## TlInBr3 (space group #146), cadmium atom occupying an indium lattice site (CdIn) (site 2 of 2), 1 of 6 replaced
DD-r2SCANH results
remark: doubtful
M_tot per cell: 0.500 Bohr magnetons
highest spin magnetic moment among all atomic sites: 0.192 Bohr magnetons

## ordered Hf0.25Zr0.75O2 (space group #21), niobium atom occupying a zirconium lattice site (NbZr) (site 1 of 2), 1 of 12 replaced
LDA results
remark: doubtful: the moment doesn't fit the electron count, so bands are partly filled on this k-mesh
M_tot per cell: 0.776 Bohr magnetons
highest spin magnetic moment among all atomic sites: 0.483 Bohr magnetons

## KNa2NiO2 (space group #139), neutral potassium vacancy (VK), 30-site supercell
r2SCAN results
M_tot per cell: 6 Bohr magnetons
highest spin magnetic moment among all atomic sites: 1.027 Bohr magnetons

## Na5CuO2Te (space group P4/mmm), As substituting for Te, 1 in 4
N12 results
M_tot per cell: 1 Bohr magnetons
highest spin magnetic moment among all atomic sites: 0.281 Bohr magnetons

## TeSe2, chlorine atom occupying a selenium lattice site (ClSe) in a sheet, 1 of 24 replaced
LDA results
M_tot per cell: 1.001 Bohr magnetons
highest spin magnetic moment among all atomic sites: 0.245 Bohr magnetons

## GaAl3N4 (space group P-4m2), neutral N vacancy (next to 2 Al and 2 Ga), 32-atom cell
HSE06 results
remark: doubtful
M_tot per cell: 0.250 Bohr magnetons
highest spin magnetic moment among all atomic sites: 0.048 Bohr magnetons

## CsMg4PAs2 (space group P4/mmm), Sn substituting for P, 1 in 4
PBEsol results
M_tot per cell: 0.920 Bohr magnetons
highest spin magnetic moment among all atomic sites: 0.156 Bohr magnetons

## gallium nitride (space group #136), neutral gallium vacancy (VGa), 32-site supercell
SOGGA11 results
M_tot per cell: 3 Bohr magnetons
highest spin magnetic moment among all atomic sites: 0.476 Bohr magnetons

## 4H-silicon carbide (space group #186), neutral cobalt interstitial (Co(i)), 72-site supercell
LDA results
M_tot per cell: 1 Bohr magnetons
highest spin magnetic moment among all atomic sites: 0.561 Bohr magnetons

## BaPtTe (space group #194), neutral oxygen interstitial (O(i)), 24-site supercell
r2SCAN results
remark: doubtful
M_tot per cell: 0.221 Bohr magnetons
highest spin magnetic moment among all atomic sites: 0.032 Bohr magnetons

## PbSi2C3 (space group #156), neutral carbon vacancy (VC) (site 3 of 6), 36-site supercell
r2SCAN results
remark: doubtful: the moment doesn't fit the electron count, so bands are partly filled on this k-mesh
M_tot per cell: 2.237 Bohr magnetons
highest spin magnetic moment among all atomic sites: 0.202 Bohr magnetons

## Li5HF4 (space group #166), zinc atom occupying a lithium lattice site (ZnLi) (site 2 of 3), 1 of 20 replaced
r2SCAN+D3(BJ)-ATM results
M_tot per cell: 1 Bohr magnetons
highest spin magnetic moment among all atomic sites: 0.068 Bohr magnetons

## TaNb2MoCo8 (space group #156), iridium atom occupying a cobalt lattice site (IrCo) (site 2 of 4), 1 of 24 replaced
PBEsol results
remark: doubtful
M_tot per cell: 4.256 Bohr magnetons

## CuMnTe2 (space group #115), cadmium atom occupying a manganese lattice site (CdMn), 25% Cd-doped
PBEsol+SOC results
remark: doubtful: the smearing may have much effect on the result
M_tot per cell: 11.3 Bohr magnetons

## Ag2ZnI4 (space group Pmn21), Fe substituting for Zn, 1 in 4
PBEsol+SOC results
M_tot per cell: 3.988 Bohr magnetons
highest spin magnetic moment among all atomic sites: 3.273 Bohr magnetons
largest magnitude of the atomic orbital moment μ_L: 0.136 Bohr magnetons

## ferropseudobrookite (iron dititanate), neutral native oxygen interstitial (O(i)), 48-site supercell
PBEsol results
M_tot per cell: 26 Bohr magnetons
highest spin magnetic moment among all atomic sites: 3.567 Bohr magnetons

## ordered In0.4Al0.6P0.2As0.8 (space group #160), neutral aluminum vacancy (VAl) (next to 3 As and 1 P), 40-site supercell
r2SCAN results
remark: doubtful: the moment doesn't fit the electron count, so bands are partly filled on this k-mesh
M_tot per cell: 1.216 Bohr magnetons
highest spin magnetic moment among all atomic sites: 0.413 Bohr magnetons

## SnSe, Sb substituting for Sn in a sheet, 1 in 18
r2SCAN results
remark: doubtful
M_tot per cell: 1 Bohr magnetons
highest spin magnetic moment among all atomic sites: 0.237 Bohr magnetons

## Rb2AsP2 (space group #69), neutral arsenic vacancy (VAs), 30-site supercell
r2SCAN results
M_tot per cell: 1 Bohr magnetons
highest spin magnetic moment among all atomic sites: 0.135 Bohr magnetons

## ordered In0.5Ga0.5MnO3 (space group #146), neutral indium vacancy (VIn), 40-site supercell
PBEsol results
M_tot per cell: 29 Bohr magnetons
highest spin magnetic moment among all atomic sites: 3.374 Bohr magnetons

## Ru2CoCu (space group #187), neutral cobalt-on-copper antisite defect (CoCu), 36-site supercell
r2SCAN results
remark: doubtful
M_tot per cell: 16.36 Bohr magnetons

## wolframite-type indium tantalate, iridium atom occupying a tantalum lattice site (IrTa), 1 of 4 replaced
TPSS results
M_tot per cell: 2 Bohr magnetons
highest spin magnetic moment among all atomic sites: 1.056 Bohr magnetons

## BiRhF6 (space group #148), hafnium atom occupying a bismuth lattice site (HfBi), 1 of 4 replaced
r2SCAN+D3(BJ) results
M_tot per cell: 1 Bohr magnetons
highest spin magnetic moment among all atomic sites: 0.262 Bohr magnetons

## ZrSiC2 (space group #156), nitrogen atom occupying a carbon lattice site (NC) (site 4 of 8), 4.17% N-doped
PBEsol results
remark: doubtful
M_tot per cell: 0.363 Bohr magnetons
highest spin magnetic moment among all atomic sites: 0.024 Bohr magnetons